Calculated properties

Within DFT (r2SCAN), VRuRh5Ir (Immm) is found to have a ρ_calc of 13.07 g/cm^3, a formation energy with respect to competing phases of 40 meV atom⁻¹, a cohesive energy (E_coh) of 5.86 eV/atom and an electronic density of states at the Fermi level N(EF) of 0.89 per eV per atom.
In experiments on RuP4 (r (CdP4 type), P21/c), the density is 4.86 g/cm³ (298 K, X-ray density). Within DFT (r2SCAN), ruthenium tetraphosphide (P41212) is found to have a ρ_calc of 4.82 g/cm^3, a formation energy with respect to competing phases of 19 meV atom⁻¹ and a cohesive energy (E_coh) of 4.48 eV/atom.
Experimentally, Cd1 Cs1 Sm1 Te3 (Cmcm) has a density of 5.689 g/cm³ (orthorhombic, X-ray density). Within r2SCAN+rVV10, Cd1 Cs1 Sm1 Te3 (Cmcm) is found to have a ρ_calc of 5.69 g/cm^3 and a formation energy with respect to competing phases of -23 meV atom⁻¹.
Ta4GeSi7 (P3212) was studied in DFT (r2SCAN), where its ρ_calc equals 9.41 g/cm^3, its formation energy with respect to competing phases equals 22 meV atom⁻¹, its cohesive energy (E_coh) equals 6.12 eV/atom and its electronic density of states at the Fermi level N(EF) equals 0.31 per eV per atom.
Within r2SCAN+rVV10, Se2 Sn3 Te1 (Pnma) is found to have a ρ_calc of 6.14 g/cm^3, a formation energy with respect to competing phases of 17 meV atom⁻¹ and a cohesive energy (E_coh) of 3.45 eV/atom.
Ag1 K3 Mo4 O12 (Im-3m) was studied in DFT (r2SCAN), where its ρ_calc equals 5.56 g/cm^3, its formation energy with respect to competing phases equals 55 meV atom⁻¹, its cohesive energy (E_coh) equals 5.14 eV/atom and its electronic density of states at the Fermi level N(EF) equals 0.22 per eV per atom.
Within r2SCAN+rVV10, In3 Mg1 P5 Sn1 (C2221) is found to have a ρ_calc of 4.23 g/cm^3, a formation energy with respect to competing phases of 2 meV atom⁻¹ and a cohesive energy (E_coh) of 3.47 eV/atom.
SrMgZn2O4 (Pmn21) was studied in DFT (r2SCAN), where its ρ_calc equals 4.67 g/cm^3, its formation energy with respect to competing phases equals 84 meV atom⁻¹ and its cohesive energy (E_coh) equals 4.46 eV/atom.
caesium ferrate (Pnma) was studied in DFT (r2SCAN), where its ρ_calc equals 4.36 g/cm^3, its formation energy with respect to competing phases equals -151 meV atom⁻¹ and its cohesive energy (E_coh) equals 4.07 eV/atom.
Ge1 O6 Ti1 V1 (P-421m) was studied in r2SCAN+U, where its ρ_calc equals 5.01 g/cm^3 and its formation energy with respect to competing phases equals 18 meV atom⁻¹.
Within DFT (r2SCAN), Ag2 O3 Pd1 (C2/m) is found to have a ρ_calc of 7.85 g/cm^3, a formation energy with respect to competing phases of 9 meV atom⁻¹ and a cohesive energy (E_coh) of 3.38 eV/atom.
Within r2SCAN+rVV10, Al9 Sb5 Te6 (Pmm2) is found to have a ρ_calc of 4.08 g/cm^3, a formation energy with respect to competing phases of 37 meV atom⁻¹ and a cohesive energy (E_coh) of 3.48 eV/atom.